AgFeMnO4 [#74] by GGA-PBE (remark: not the ground state) => density of states within about 0.4 eV of the Fermi level 0.513 states/eV per atom, spin polarisation near the Fermi level -10.08 %, largest spin moment on one atom 3.594 μB
Pb2SeCTe5 [#156] by r²SCAN+rVV10 => formation energy 0.4 eV/atom
GeSi2N4 [R3m] by HSE06@PBE => theoretical band gap 4.0 eV
CdZn2S3 [#146], (0001) biaxial strain, ε = +2% by Stillinger-Weber (force field) => energy relative to the unstrained cell 8.034 meV/atom, mean in-plane stress, positive in tension 2.912 GPa
VGe2Sb [#160] by GGA-PBEsol => lattice constant a 3.632 Å, lattice constant c 20.10 Å, density 6.898 g/cm³, mean distance to the nearest neighbour 2.571 Å, shortest distance from Ge to its first shell of neighbours 2.519 Å, longest distance from Ge to its first shell of neighbours 3.012 Å
Al2CS [R3m] by MACE-MPA-0 (machine-learned potential) => volume 16 Å³/atom
CsRbPbBrI5 [Imm2] by PET-OMAD-S (machine-learned potential) (remark: without LO-TO splitting) => highest zone-center phonon 131 cm-1
SrTiO3 [#160] by SCAN => theoretical smallest direct gap 3.037 eV [expt.: SrTiO3 (cubic perovskite, Pm-3m): smallest direct gap = 3.75 eV (Γ-Γ)]